Calculated properties

r²SCAN on HSE06 geometries predicts that Na at a substitutional site (Na_C) in diamond (C) (q = -1, S = 1, near-C2v point group) (remark: such values missed their lab check; not corrected for spin contamination) has an axial ZFS DSS from the spin-spin interaction alone of -3133 MHz and a magnitude of the spin-spin contribution to the fine-structure parameter E of 851 MHz. r²SCAN on HSE06 geometries gives P on Si's site next to a vacancy of Si in 3C-SiC in F-43m (3C polytype, charge 0, spin 3/2, about Cs symmetry) (remark: such values missed their lab check; not corrected for spin contamination; values under 150 MHz may be the supercell's) an axial ZFS DSS from the spin-spin interaction alone of 614 MHz and a magnitude of the spin-spin contribution to the fine-structure parameter E of 9 MHz. r²SCAN on HSE06 geometries predicts that N at the O position adjacent to Ca at the Hf position (N_O–Ca_Hf) in monoclinic HfO₂ (defect charge +1, spin quantum number 1, O lattice site coordinated to 3 Hf, ⟨d⟩ = 2.08 Å, point symmetry approx. C1) (remark: such values missed their lab check; not corrected for spin contamination) has an axial ZFS DSS from the spin-spin interaction alone of 37395 MHz and a magnitude of the spin-spin contribution to the fine-structure parameter E of 234 MHz. PBEsol on HSE06 geometries gives the vacancy adjacent to Bi at a substitutional site (Vac_Si–Bi_Si) in diamond cubic Si in Fd-3m (q = -1, S = 1, approx. C3v) (remark: such values missed their lab check; not corrected for spin contamination) an axial ZFS DSS from the spin-spin interaction alone of 384 MHz and a magnitude of the spin-spin contribution to the fine-structure parameter E of 0.00 MHz. PBEsol on HSE06 geometries gives Ga at the Al position adjacent to C at the N position (Ga_Al–C_N) in 2H-AlN (charge state +1, total spin 1, approximate point group C1) (remark: such values missed their lab check; not corrected for spin contamination; values under 150 MHz may be the supercell's) an axial ZFS DSS from the spin-spin interaction alone of 10762 MHz and a magnitude of the spin-spin contribution to the fine-structure parameter E of 113 MHz.